Calculated properties

bare Co(0001), ordered monolayer of the amine C10H6F17N (R-NH2 → RNH2*, R = 1H,1H,2H,2H-perfluorodecyl) by rev-vdW-DF2 (remark: not checked against measurements; a small difference, which magnifies errors) → reaction energy per additional molecule as coverage goes from 2.72 to 3.17 nm⁻² (negative if favourable) -1.4 eV, reaction energy per additional molecule as coverage goes from 3.17 to 3.81 nm⁻² (negative if favourable) -1.4 eV
monoclinic HfO2 (P21/c), W on Hf's site next to interstitial O, charge -1, spin 1/2, about C1 symmetry, nucleus: W with 8 O at 1.96 to 2.33 Å, part of the defect and with the most spin by PBEsol on HSE06 geometries → Voronoi spin population of the atom 0.704 electrons
Si30C10O55H30 supercell representing OSG (SiCOH) with 1 terminal methyl per 3 Si, reaction Si-CH3 + CH3OH → Si-OCH3 + CH4 of one molecule with one Si-CH3 bond, bond length 1.83 Å at one typical site, attacked Si: O 1.61, 1.63, 1.65 Å, C 1.83 Å, leaving C neighbours 3 H and 1 Si, angles with the bond 110°, 111°, 112° by r2SCAN+rVV10 (remark: barely checked against measurements; the glass is a bond-switching model; probably about 0.2 eV too low, to judge by coupled cluster on molecules) → barrier height ΔE‡ relative to the infinitely separated molecule and glass 1.58 eV, barrier height from the molecule's lowest-energy configuration adjacent to the bond 2.08 eV
amorphous Ga-Zn-O with Ga:Zn = 5:1, Zn atom (bonded to 4 O; 3.86 Å from the defect) at an O vacancy holding two H (charge 0; as two H on metals; the missing O was bonded to 3 Ga; nearest metals Ga at 1.9 Å, Ga at 2.1 Å, Ga at 2.6 Å, Ga at 3.0 Å and Ga at 3.4 Å) by r2SCAN (remark: not checked against measurements; a learned potential made the glass; with the core hole its sign may differ) → Zn 1s binding energy shift without final-state effects, relative to the Zn average in the defect-free film -0.01 eV, initial-state Zn 1s core-level shift (CLS) from the same atom's binding energy in the pristine structure 0.16 eV